Computed values

compound; case; method; remark; result
amorphous InGaZnO4 (cooled at 3 K/ps); "Zn atom (bonded to 4 O; 3.06 Å from the defect) at interstitial H (charge -1; as a hydroxyl; nearest metals Ga at 2.4 Å, Zn at 2.6 Å, Ga at 2.6 Å, In at 2.7 Å and In at 2.9 Å)"; r2SCAN; "such values missed their lab check; a learned potential made the glass; metals trap two of the electrons, and in HSE06 such forms are almost never as stable as charge +1; includes a lasting rearrangement of the glass"; "⁶⁷Zn C_Q 16.9 MHz; ηQ 0.40"
amorphous In-Ga-Zn oxide (In:Ga:Zn = 1:3:6); Zn atom (bonded to 5 O at 1.93 to 2.20 Å), defect-free, quenched sample 1; LAK on r²SCAN geometries; "such values missed their lab check; a learned potential made the glass"; ⁶⁷Zn C_Q -12.3 MHz
non-crystalline Ga-Zn oxide of metal composition Ga:Zn = 2:1; Zn atom (bonded to 4 O at 1.91 to 2.02 Å), pristine, quenched model 2; LAK on r²SCAN geometries; "such values missed their lab check; a learned potential made the glass"; ⁶⁷Zn C_Q 21.5 MHz
non-crystalline Ga-Zn oxide of metal composition Ga:Zn = 1:1; "Zn atom (bonded to 4 O; 3.67 Å from the defect) at an O vacancy holding two H (charge 0; as two H on metals; the missing O was bonded to 2 Ga and 1 Zn; nearest metals Ga at 1.8 Å, Zn at 1.9 Å, Ga at 2.2 Å, Zn at 3.2 Å and Ga at 3.2 Å)"; r2SCAN; "such values missed their lab check; a learned potential made the glass"; "⁶⁷Zn C_Q 9.3 MHz; ηQ 0.38"
amorphous phase of In-Ga-Zn-O with 4:1:1 cation stoichiometry; "Zn atom (bonded to 4 O; 2.34 Å from the defect) at interstitial H (charge -1; as H on metal; nearest metals Zn at 1.7 Å, Ga at 1.7 Å, Zn at 2.3 Å, Zn at 2.7 Å and Ga at 3.1 Å)"; HSE06 on r²SCAN geometries; "such values missed their lab check; a learned potential made the glass; usually not the lowest form at this charge"; ⁶⁷Zn C_Q 21.0 MHz
non-crystalline In-Zn oxide of metal composition In:Zn = 5:1; "Zn atom (bonded to 4 O; 3.73 Å from the defect) at an O vacancy holding two H (charge 0; as two H on metals; the missing O was bonded to 3 In; nearest metals In at 2.0 Å, In at 2.1 Å, In at 2.3 Å, In at 2.8 Å and In at 3.3 Å)"; LAK on r²SCAN geometries; "such values missed their lab check; a learned potential made the glass"; ⁶⁷Zn C_Q -17.4 MHz
non-crystalline In-Zn oxide of metal composition In:Zn = 1:3; "Zn atom (bonded to 4 O; 2.38 Å from the defect) at interstitial H (charge +1; as a hydroxyl; nearest metals Zn at 2.4 Å, Zn at 2.5 Å, Zn at 2.6 Å, In at 2.7 Å and Zn at 2.8 Å)"; LAK on r²SCAN geometries; "such values missed their lab check; a learned potential made the glass; includes a lasting rearrangement of the glass"; ⁶⁷Zn C_Q 17.1 MHz
amorphous In-Zn oxide (In:Zn = 2:1); Zn atom (bonded to 4 O at 1.93 to 2.13 Å), defect-free, quenched sample 2; LAK on r²SCAN geometries; "such values missed their lab check; a learned potential made the glass"; ⁶⁷Zn C_Q -28.8 MHz